Crystal & Symmetry & System & Method & Calculated Eg [eV] & experiment \\
\hline
hexagonal pentatantalum trisilicide & - & (0001) biaxial strain, ε = -2% & DFT-PBE & 0.0 & unstrained Ta5Si3 (hexagonal, P63/mcm): band gap = 0 eV (metallic, no gap) \\
Ti4N4SO & #8 & [001]–[010] shear strain: +3.38% & GLLB-SC & 3.4 & - \\